{"formula": "amorphous-phase InGaZnO4", "case": "O atom (bonded to 1 In and 2 Ga; 3.38 Å from the defect) at an O vacancy (charge +2; the missing O was bonded to 2 Ga and 1 Zn; nearest metals Zn at 2.1 Å, Ga at 2.4 Å, Zn at 2.9 Å, Ga at 2.9 Å and In at 3.1 Å)", "xc": "DFT (r2SCAN)", "remark": "not checked against measurements; a learned potential made the glass; without the cell's charged background, about 0.2 eV higher per unit of positive charge; with the core hole its sign may differ", "initial-state O 1s binding-energy shift (relative to its element's mean in the defect-free film) [eV]": 0.45, "initial-state O 1s binding-energy shift (relative to the same atom without the defect) [eV]": 0.16}
{"formula": "amorphous In-Ga-Zn oxide (In:Ga:Zn = 1:3:6)", "case": "O atom (bonded to 1 In and 3 Zn; 2.63 Å from the defect) at an O vacancy holding two H (charge 0; as two H on metals; the missing O was bonded to 3 In and 1 Zn; nearest metals Zn at 2.3 Å, In at 2.3 Å, In at 2.4 Å, In at 2.5 Å and In at 3.0 Å)", "xc": "DFT (r2SCAN)", "remark": "not checked against measurements; a learned potential made the glass; with the core hole its sign may differ", "initial-state O 1s binding-energy shift (relative to its element's mean in the defect-free film) [eV]": 0.24, "initial-state O 1s binding-energy shift (relative to the same atom without the defect) [eV]": -0.04}
{"formula": "amorphous InGaO_x (In/Ga = 1/1)", "case": "O atom (bonded to 1 In and 2 Ga; 2.85 Å from the defect) at an O vacancy holding one H (charge -1; as H on metal; the missing O was bonded to 2 In and 1 Ga; nearest metals Ga at 1.9 Å, In at 2.3 Å, In at 2.5 Å, In at 3.6 Å and Ga at 3.7 Å)", "xc": "DFT (r2SCAN)", "remark": "not checked against measurements; a learned potential made the glass; it may ionize in a larger cell; metals trap two of the electrons, and in HSE06 such forms are almost never as stable as charge +1; without the cell's charged background, about 0.2 eV higher per unit of positive charge; with the core hole its sign may differ", "initial-state O 1s binding-energy shift (relative to its element's mean in the defect-free film) [eV]": 0.41, "initial-state O 1s binding-energy shift (relative to the same atom without the defect) [eV]": -0.03}
{"formula": "amorphous InGaO_x (In/Ga = 1/2)", "case": "O atom (neighbours Ga at 1.89 Å (which has 4 O), Ga at 1.91 Å (4 O), Ga at 1.92 Å (4 O); 1.83 Å from the defect) at an O vacancy holding one H (charge +1; as H on metal; the missing O was bonded to 1 In and 3 Ga; nearest metals Ga at 1.9 Å, Ga at 1.9 Å, Ga at 2.2 Å, In at 2.3 Å and Ga at 3.4 Å)", "xc": "DFT (r2SCAN)", "remark": "not checked against measurements; a learned potential made the glass; without the cell's charged background, about 0.2 eV higher per unit of positive charge; with the core hole its sign may differ", "initial-state O 1s binding-energy shift (relative to its element's mean in the defect-free film) [eV]": 0.96, "initial-state O 1s binding-energy shift (relative to the same atom without the defect) [eV]": 1.07}
{"formula": "amorphous In-Ga oxide (In:Ga = 3:1)", "case": "O atom (bonded to 2 In and 1 Ga; 3.03 Å from the defect) at an O vacancy holding one H (charge +1; as H on metal; the missing O was bonded to 3 In and 1 Ga; nearest metals Ga at 1.8 Å, In at 2.2 Å, In at 2.3 Å, In at 2.8 Å and Ga at 3.4 Å)", "xc": "DFT (r2SCAN)", "remark": "not checked against measurements; a learned potential made the glass; without the cell's charged background, about 0.2 eV higher per unit of positive charge; with the core hole its sign may differ", "initial-state O 1s binding-energy shift (relative to its element's mean in the defect-free film) [eV]": 0.18, "initial-state O 1s binding-energy shift (relative to the same atom without the defect) [eV]": 0.14}
{"formula": "amorphous InGaO_x (In/Ga = 2/1)", "case": "O atom (bonded to 2 In and 1 Ga; 2.48 Å from the defect) at interstitial H (charge +1; as a hydroxyl; nearest metals Ga at 2.4 Å, In at 2.6 Å, Ga at 2.9 Å, In at 2.9 Å and In at 3.1 Å)", "xc": "DFT (r2SCAN)", "remark": "not checked against measurements; a learned potential made the glass; without the cell's charged background, about 0.2 eV higher per unit of positive charge; with the core hole its sign may differ", "initial-state O 1s binding-energy shift (relative to its element's mean in the defect-free film) [eV]": 0.25, "initial-state O 1s binding-energy shift (relative to the same atom without the defect) [eV]": 0.21}
{"formula": "amorphous In-Ga-Zn oxide (In:Ga:Zn = 1:4:1)", "case": "O atom (bonded to 1 In and 2 Ga; 2.53 Å from the defect) at an O vacancy holding two H (charge 0; as two H on metals; the missing O was bonded to 1 In, 1 Ga and 2 Zn; nearest metals Zn at 1.9 Å, Zn at 2.0 Å, In at 2.2 Å, Ga at 2.3 Å and Ga at 3.6 Å)", "xc": "DFT (r2SCAN)", "remark": "not checked against measurements; a learned potential made the glass; includes a lasting rearrangement of the glass; with the core hole its sign may differ", "initial-state O 1s binding-energy shift (relative to its element's mean in the defect-free film) [eV]": -0.12, "initial-state O 1s binding-energy shift (relative to the same atom without the defect) [eV]": -0.14}
{"formula": "amorphous oxide with a metal composition of In:Ga:Zn = 1:2:1", "case": "O atom (bonded to 1 In, 1 Ga and 1 Zn; 3.68 Å from the defect) at an O vacancy holding two H (charge 0; as two H on metals; the missing O was bonded to 2 Ga and 1 Zn; nearest metals Ga at 1.7 Å, Zn at 2.6 Å, Ga at 2.6 Å, Ga at 3.1 Å and Ga at 3.1 Å)", "xc": "DFT (r2SCAN)", "remark": "not checked against measurements; a learned potential made the glass; includes a lasting rearrangement of the glass; with the core hole its sign may differ", "initial-state O 1s binding-energy shift (relative to its element's mean in the defect-free film) [eV]": 0.09, "initial-state O 1s binding-energy shift (relative to the same atom without the defect) [eV]": 0.24}
{"formula": "amorphous oxide with a metal composition of In:Ga:Zn = 4:2:3", "case": "O atom (bonded to 4 In; 3.93 Å from the defect) at an O vacancy (charge 0; the missing O was bonded to 1 In, 1 Ga and 2 Zn; nearest metals Ga at 1.5 Å, Zn at 1.7 Å, Zn at 2.1 Å, In at 2.4 Å and Zn at 3.4 Å)", "xc": "DFT (r2SCAN)", "remark": "not checked against measurements; a learned potential made the glass; with the core hole its sign may differ", "initial-state O 1s binding-energy shift (relative to its element's mean in the defect-free film) [eV]": -0.36, "initial-state O 1s binding-energy shift (relative to the same atom without the defect) [eV]": 0.11}
{"formula": "amorphous InZnO_x (In/Zn = 1/1)", "case": "O atom (bonded to 4 In; 1.70 Å from the defect) at interstitial H (charge +1; as a hydroxyl; nearest metals Zn at 2.2 Å, In at 2.6 Å, In at 2.7 Å, In at 2.7 Å and In at 2.9 Å)", "xc": "DFT (r2SCAN)", "remark": "not checked against measurements; a learned potential made the glass; without the cell's charged background, about 0.2 eV higher per unit of positive charge; with the core hole its sign may differ", "initial-state O 1s binding-energy shift (relative to its element's mean in the defect-free film) [eV]": -0.04, "initial-state O 1s binding-energy shift (relative to the same atom without the defect) [eV]": 0.13}
{"formula": "amorphous Ga-Zn oxide (Ga:Zn = 1:1)", "case": "O atom (bonded to 1 Ga and 3 Zn; 3.54 Å from the defect) at interstitial H (charge +1; as a hydroxyl; nearest metals Zn at 2.3 Å, Ga at 2.3 Å, Zn at 2.4 Å, Ga at 2.6 Å and Ga at 2.6 Å)", "xc": "DFT (r2SCAN)", "remark": "not checked against measurements; a learned potential made the glass; without the cell's charged background, about 0.2 eV higher per unit of positive charge; with the core hole its sign may differ", "initial-state O 1s binding-energy shift (relative to its element's mean in the defect-free film) [eV]": 0.45, "initial-state O 1s binding-energy shift (relative to the same atom without the defect) [eV]": 0.23}
{"formula": "amorphous InZnO_x (In/Zn = 2/1)", "case": "O atom (bonded to 2 In and 2 Zn; 3.24 Å from the defect) at an O vacancy (charge +2; the missing O was bonded to 3 In; nearest metals In at 2.3 Å, In at 2.7 Å, In at 2.8 Å, Zn at 2.9 Å and Zn at 3.0 Å)", "xc": "DFT (r2SCAN)", "remark": "not checked against measurements; a learned potential made the glass; includes a lasting rearrangement of the glass; without the cell's charged background, about 0.2 eV higher per unit of positive charge; with the core hole its sign may differ", "initial-state O 1s binding-energy shift (relative to its element's mean in the defect-free film) [eV]": 0.35, "initial-state O 1s binding-energy shift (relative to the same atom without the defect) [eV]": 0.21}
{"formula": "amorphous oxide with a metal composition of In:Ga:Zn = 3:1:1", "case": "O atom (bonded to 2 In and 2 Ga; to 2 In and 1 Ga without the defect; 3.71 Å from the defect) at an O vacancy with one H 2.1 Å away (charge -1; as H on metal; the missing O was bonded to 1 In and 3 Zn; the metals nearest to the vacant site are Zn at 1.6 Å, Zn at 1.9 Å, In at 2.0 Å, Zn at 2.7 Å and Zn at 3.3 Å)", "xc": "DFT (r2SCAN)", "remark": "not checked against measurements; a learned potential made the glass; it may ionize in a larger cell; metals trap two of the electrons, and in HSE06 such forms are almost never as stable as charge +1; without the cell's charged background, about 0.2 eV higher per unit of positive charge; with the core hole its sign may differ", "initial-state O 1s binding-energy shift (relative to its element's mean in the defect-free film) [eV]": 0.30, "initial-state O 1s binding-energy shift (relative to the same atom without the defect) [eV]": -0.34}
{"formula": "amorphous oxide with a metal composition of In:Ga:Zn = 2:3:1", "case": "O atom (bonded to 3 In; 3.86 Å from the defect) at an O vacancy holding two H (charge 0; as two H on metals; the missing O was bonded to 1 In and 2 Ga; nearest metals Ga at 2.0 Å, In at 2.1 Å, Ga at 2.5 Å, In at 3.0 Å and Ga at 3.4 Å)", "xc": "DFT (r2SCAN)", "remark": "not checked against measurements; a learned potential made the glass; with the core hole its sign may differ", "initial-state O 1s binding-energy shift (relative to its element's mean in the defect-free film) [eV]": -0.39, "initial-state O 1s binding-energy shift (relative to the same atom without the defect) [eV]": 0.02}
{"formula": "amorphous GaZnO_x (Ga/Zn = 5/1)", "case": "O atom (bonded to 3 Ga; 3.09 Å from the defect) at interstitial H (charge +1; as a hydroxyl; nearest metals Ga at 2.3 Å, Ga at 2.4 Å, Ga at 2.7 Å, Ga at 2.9 Å and Ga at 3.0 Å)", "xc": "DFT (r2SCAN)", "remark": "not checked against measurements; a learned potential made the glass; without the cell's charged background, about 0.2 eV higher per unit of positive charge; with the core hole its sign may differ", "initial-state O 1s binding-energy shift (relative to its element's mean in the defect-free film) [eV]": 0.30, "initial-state O 1s binding-energy shift (relative to the same atom without the defect) [eV]": 0.20}
{"formula": "amorphous Ga2O3", "case": "O atom (bonded to 3 Ga; 2.65 Å from the defect) (the lower in shift of 2 such) at an O vacancy holding one H (charge +1; as H on metal; the missing O was bonded to 3 Ga; nearest metals Ga at 1.9 Å, Ga at 1.9 Å, Ga at 2.2 Å, Ga at 3.2 Å and Ga at 3.4 Å)", "xc": "DFT (r2SCAN)", "remark": "not checked against measurements; a learned potential made the glass; without the cell's charged background, about 0.2 eV higher per unit of positive charge; with the core hole its sign may differ", "initial-state O 1s binding-energy shift (relative to its element's mean in the defect-free film) [eV]": -0.29, "initial-state O 1s binding-energy shift (relative to the same atom without the defect) [eV]": 0.14}
{"formula": "amorphous InZnO_x (In/Zn = 1/5)", "case": "O atom (bonded to 5 Zn; 3.41 Å from the defect) at an O vacancy with one H 2.3 Å away (charge -1; as H on metal; the missing O was bonded to 1 In and 4 Zn; the metals nearest to the vacant site are Zn at 1.5 Å, Zn at 1.7 Å, Zn at 2.0 Å, Zn at 2.4 Å and In at 2.4 Å)", "xc": "DFT (r2SCAN)", "remark": "not checked against measurements; a learned potential made the glass; it may ionize in a larger cell; metals trap two of the electrons, and in HSE06 such forms are almost never as stable as charge +1; without the cell's charged background, about 0.2 eV higher per unit of positive charge; with the core hole its sign may differ", "initial-state O 1s binding-energy shift (relative to its element's mean in the defect-free film) [eV]": -0.77, "initial-state O 1s binding-energy shift (relative to the same atom without the defect) [eV]": 0.00}
{"formula": "o-phase HfO2(100) on an amorphous Al2O3 layer", "case": "model's only O atom bonded to three Al and one Hf in the amorphous Al2O3 in a stack", "xc": "PBEsol on HSE06 geometries", "remark": "atoms' shifts narrowly missed their lab check; one small model of the interface", "initial-state O 1s binding-energy shift (relative to the mean line inside the amorphous Al2O3) [eV]": 0.42}
{"formula": "amorphous InZnO_x (In/Zn = 1/2)", "case": "O atom (bonded to 2 In and 2 Zn; 3.38 Å from the defect) at interstitial H (charge -1; as a hydroxyl; nearest metals Zn at 2.3 Å, Zn at 2.4 Å, In at 2.8 Å, Zn at 3.0 Å and In at 3.0 Å)", "xc": "DFT (r2SCAN)", "remark": "not checked against measurements; a learned potential made the glass; it may ionize in a larger cell; metals trap two of the electrons, and in HSE06 such forms are almost never as stable as charge +1; without the cell's charged background, about 0.2 eV higher per unit of positive charge; with the core hole its sign may differ", "initial-state O 1s binding-energy shift (relative to its element's mean in the defect-free film) [eV]": 0.24, "initial-state O 1s binding-energy shift (relative to the same atom without the defect) [eV]": 0.10}
{"formula": "amorphous InZnO_x (In/Zn = 5/1)", "case": "O atom (bonded to 3 In and 1 Zn; 3.52 Å from the defect) at an O vacancy (charge +2; the missing O was bonded to 3 In and 1 Zn; nearest metals Zn at 2.1 Å, In at 2.4 Å, In at 2.5 Å, In at 2.6 Å and In at 3.1 Å)", "xc": "DFT (r2SCAN)", "remark": "not checked against measurements; a learned potential made the glass; without the cell's charged background, about 0.2 eV higher per unit of positive charge; with the core hole its sign may differ", "initial-state O 1s binding-energy shift (relative to its element's mean in the defect-free film) [eV]": -0.17, "initial-state O 1s binding-energy shift (relative to the same atom without the defect) [eV]": -0.02}
{"formula": "amorphous oxide with a metal composition of In:Ga:Zn = 1:3:2", "case": "O atom (bonded to 2 In and 2 Ga; 3.96 Å from the defect) at interstitial H (charge -1; as a hydroxyl; nearest metals Ga at 2.3 Å, Zn at 2.4 Å, Zn at 2.7 Å, In at 2.8 Å and Ga at 2.8 Å)", "xc": "DFT (r2SCAN)", "remark": "not checked against measurements; a learned potential made the glass; metals trap two of the electrons, and in HSE06 such forms are almost never as stable as charge +1; includes a lasting rearrangement of the glass; without the cell's charged background, about 0.2 eV higher per unit of positive charge; with the core hole its sign may differ", "initial-state O 1s binding-energy shift (relative to its element's mean in the defect-free film) [eV]": 0.28, "initial-state O 1s binding-energy shift (relative to the same atom without the defect) [eV]": 0.06}
{"formula": "amorphous oxide with a metal composition of In:Ga:Zn = 3:2:1", "case": "O atom (bonded to 3 In and 1 Ga; 3.09 Å from the defect) (the lower in shift of 2 such) at interstitial H (charge +1; as a hydroxyl; nearest metals Ga at 2.4 Å, In at 2.6 Å, Ga at 2.7 Å, Ga at 3.1 Å and Ga at 3.2 Å)", "xc": "DFT (r2SCAN)", "remark": "not checked against measurements; a learned potential made the glass; includes a lasting rearrangement of the glass; without the cell's charged background, about 0.2 eV higher per unit of positive charge; with the core hole its sign may differ", "initial-state O 1s binding-energy shift (relative to its element's mean in the defect-free film) [eV]": 0.07, "initial-state O 1s binding-energy shift (relative to the same atom without the defect) [eV]": 0.14}
{"formula": "amorphous oxide with a metal composition of In:Ga:Zn = 5:1:6", "case": "O atom (bonded to 1 Ga and 3 Zn; 3.34 Å from the defect) at an O vacancy with one H 2.7 Å away (charge -1; as H on metal; the missing O was bonded to 1 In, 1 Ga and 1 Zn; the metals nearest to the vacant site are Ga at 1.6 Å, Zn at 1.7 Å, In at 2.3 Å, Zn at 3.2 Å and Zn at 3.7 Å)", "xc": "DFT (r2SCAN)", "remark": "not checked against measurements; a learned potential made the glass; it may ionize in a larger cell; metals trap two of the electrons, and in HSE06 such forms are almost never as stable as charge +1; without the cell's charged background, about 0.2 eV higher per unit of positive charge; with the core hole its sign may differ", "initial-state O 1s binding-energy shift (relative to its element's mean in the defect-free film) [eV]": 0.04, "initial-state O 1s binding-energy shift (relative to the same atom without the defect) [eV]": -0.09}
{"formula": "amorphous GaZnO_x (Ga/Zn = 1/5)", "case": "O atom (bonded to 2 Ga and 2 Zn; 2.59 Å from the defect) at an O vacancy holding one H (charge -1; as H on metal; the missing O was bonded to 1 Ga and 3 Zn; nearest metals Ga at 1.6 Å, Zn at 1.8 Å, Zn at 2.1 Å, Zn at 2.7 Å and Ga at 3.2 Å)", "xc": "DFT (r2SCAN)", "remark": "not checked against measurements; a learned potential made the glass; metals trap two of the electrons, and in HSE06 such forms are almost never as stable as charge +1; without the cell's charged background, about 0.2 eV higher per unit of positive charge; with the core hole its sign may differ", "initial-state O 1s binding-energy shift (relative to its element's mean in the defect-free film) [eV]": 0.01, "initial-state O 1s binding-energy shift (relative to the same atom without the defect) [eV]": 0.02}